indium on the arsenic site near the HfO2/indium-terminated InAs(001) interface, depth 8.2 Å into InAs from interface 1 (top cation-terminated InAs(001)/HfO2 interface), bonded to 4 In / HSE06 (remark: one site in one model; a metastable level; includes a wider rearrangement of the stack; its depth differs with its charge; this method missed its lab check) / transition level above valence band of InAs (+4/+3) 0.01 eV / transition level below conduction band of InAs (+4/+3) 0.24 eV / transition level above valence band of amorphous HfO2 (+4/+3) 2.57 eV / transition level below conduction band of amorphous HfO2 (+4/+3) 2.99 eV
arsenic vacancy (V_As) close to the interface of indium-terminated InAs(001) with Al2O3, 2.0 Å into InAs from interface 1 (cation-terminated top (001) face of InAs, in contact with Al2O3) / HISS (remark: one site in one model; one charge is only metastable; includes a wider rearrangement of the stack; the defect moves or rebonds away from this site; the same calculation in HSE06 missed its lab check) / transition level above valence band of InAs (0/-1) 1.39 eV / transition level above valence band of InAs (-1/-2) 1.93 eV / transition level above valence band of InAs (-1/-3) 1.64 eV